rev-vdW-DF2 run on bond cleavage in CH3CHCH2* yielding CH3CCH2* + H* on ε-TaN(10-11) terminated by N atoms (remark: not checked against measurements) finished: ΔEr (each adsorbed species calculated separately) = -0.56 eV
HSE06-D3(BJ)//r2SCAN+rVV10 run on otherwise H-passivated Si(001)-2×1 surface with rebonded SB steps, reaction SiHCl3(g) → SiHCl2* + Cl* (dissociative adsorption) at the two atoms of the upper terrace's last dimer (bare Si and bare Si), 4.73 nm² supercell (remark: r2SCAN+rVV10 missed its lab check on barriers; a bare dimer is flat rather than buckled in some state) finished: activation energy from the adsorbed state = 0.23 eV, ΔE‡ measured from the infinitely separated reactants = -0.27 eV, Ea,rev = 2.26 eV, max(Ej − Ei) over all states i and later states j of the reaction path = 0.23 eV
harmonic transition-state theory on r2SCAN+rVV10//rev-vdW-DF2 run on loss of one H atom from adsorbed SiHF3 to the Mo(321) surface, leaving SiF3* and H* (remark: the same calculation in rev-vdW-DF2 missed its lab check on barriers; the path may rise further; it probably has a faster way to split; only an estimate, as no saddle converged) finished: log10(kf/s⁻¹) at 200 °C = 10.7, log10(kf/s⁻¹) at 300 °C = 11.0, log10(kf/s⁻¹) at 400 °C = 11.1, lg(k_rev/s⁻¹) at 300 °C, site-normalised, unit coverages = -6.0, log10 of the reaction probability per gas-surface collision at 300 °C = -0.3
ωB97M-V//ωB97X-D3(BJ) run on gas-phase dissociative ionization e⁻ + IrCp(CO)(OH2) → IrCp(CO)⁺ + H2O + 2 e⁻ (remark: not checked against measurements) finished: 0 K thermochemical limit for the reaction = 7.72 eV